| Crystal | Symmetry | Functional | Result |
|---|---|---|---|
| tetragonal VMn₅Al₄ | P4/mmm | r2SCAN + spin-orbit coupling | magnetic anisotropy constant -0.096 MJ/m³; magnetic anisotropy energy -0.014 meV per magnetic atom |
| tetragonal Zr₃Mn₂In | P4/mmm | r2SCAN + spin-orbit coupling | magnetic anisotropy constant -0.0090 MJ/m³; magnetic anisotropy energy -0.0034 meV per magnetic atom |
| FeNiPd14 | Amm2 | r2SCAN + spin-orbit coupling | magnetic anisotropy constant 0.44 MJ/m³; magnetic anisotropy energy 0.32 meV per magnetic atom; magnetic anisotropy field 2.4 T; magnetic hardness parameter 1.61; bound on the energy product 42 kJ/m³ |
| orthorhombic CoNiZn₄ | Cmmm | r2SCAN + spin-orbit coupling | magnetic anisotropy constant 0.20 MJ/m³; magnetic anisotropy energy 0.11 meV per magnetic atom |
| orthorhombic MnSe (manganese(II) selenide) | Amm2 | r2SCAN + spin-orbit coupling | magnetic anisotropy constant 0.086 MJ/m³; magnetic anisotropy energy 0.025 meV per magnetic atom |
| orthorhombic YFeSi | Pnma | r2SCAN + spin-orbit coupling | magnetic anisotropy constant 0.056 MJ/m³; magnetic anisotropy energy 0.019 meV per magnetic atom |
| tetragonal SrLaCrO₄ | I4mm | r2SCAN + spin-orbit coupling | magnetic anisotropy constant -0.028 MJ/m³; magnetic anisotropy energy -0.016 meV per magnetic atom |
| orthorhombic V₁₂FeAl₃ | Pmmm | r2SCAN + spin-orbit coupling | magnetic anisotropy constant 0.025 MJ/m³; magnetic anisotropy energy 0.033 meV per magnetic atom |
| TaMnFe2C | P4/mmm | r2SCAN + spin-orbit coupling | magnetic anisotropy constant -1.15 MJ/m³; magnetic anisotropy energy -0.13 meV per magnetic atom |
| C20H16MnN6O10 | P-1 | r2SCAN + spin-orbit coupling | magnetic anisotropy constant 0.0018 MJ/m³; magnetic anisotropy energy 0.0055 meV per magnetic atom |
| orthorhombic SrFeF₅ | Immm | r2SCAN + spin-orbit coupling | magnetic anisotropy constant 0.056 MJ/m³; magnetic anisotropy energy 0.040 meV per magnetic atom |
| WMoCr14 | P4/mmm | r2SCAN + spin-orbit coupling | magnetic anisotropy constant -0.12 MJ/m³; magnetic anisotropy energy -0.012 meV per magnetic atom |
| tetragonal Ti₂MnCoRh₂Ga₂ | P-4m2 | r2SCAN + spin-orbit coupling | magnetic anisotropy constant -0.34 MJ/m³; magnetic anisotropy energy -0.12 meV per magnetic atom |
| monoclinic Fe₂SbAs₃ | Pm | r2SCAN + spin-orbit coupling | magnetic anisotropy constant 0.27 MJ/m³; magnetic anisotropy energy 0.086 meV per magnetic atom |
| orthorhombic MnNiAu | Cmcm | r2SCAN + spin-orbit coupling | magnetic anisotropy constant 0.063 MJ/m³; magnetic anisotropy energy 0.0084 meV per magnetic atom |
| V4CoRh4 | I4/mmm | r2SCAN + spin-orbit coupling | magnetic anisotropy constant 0.029 MJ/m³; magnetic anisotropy energy 0.0043 meV per magnetic atom |
| tetragonal YTaFe₂ | P4/mmm | r2SCAN + spin-orbit coupling | magnetic anisotropy constant -0.064 MJ/m³; magnetic anisotropy energy -0.014 meV per magnetic atom |
| monoclinic MnGaF₅ | C2/c | r2SCAN + spin-orbit coupling | magnetic anisotropy constant 0.0063 MJ/m³; magnetic anisotropy energy 0.0035 meV per magnetic atom |
| Hf3Zr3FeSn2 | P-62m | r2SCAN + spin-orbit coupling | magnetic anisotropy constant 0.59 MJ/m³; magnetic anisotropy energy 0.70 meV per magnetic atom |
| monoclinic Ta₂Fe₃Pt₄ | C2/m | r2SCAN + spin-orbit coupling | magnetic anisotropy constant 1.38 MJ/m³; magnetic anisotropy energy 0.38 meV per magnetic atom; magnetic anisotropy field 4.7 T; magnetic hardness parameter 1.78; bound on the energy product 108 kJ/m³ |
| tetragonal Ti₂CoNi | P4/mmm | r2SCAN + spin-orbit coupling | magnetic anisotropy constant -0.073 MJ/m³; magnetic anisotropy energy -0.025 meV per magnetic atom |
| tetragonal GdYV₂O₈ | I-4m2 | r2SCAN + spin-orbit coupling | magnetic anisotropy constant 0.093 MJ/m³; magnetic anisotropy energy 0.094 meV per magnetic atom |
| tetragonal Y₃MgCo₂ | P4/mmm | r2SCAN + spin-orbit coupling | magnetic anisotropy constant -0.16 MJ/m³; magnetic anisotropy energy -0.067 meV per magnetic atom |
| tetragonal NiRh₂Pt | P4/mmm | r2SCAN + spin-orbit coupling | magnetic anisotropy constant 1.51 MJ/m³; magnetic anisotropy energy 0.17 meV per magnetic atom; magnetic anisotropy field 7.6 T |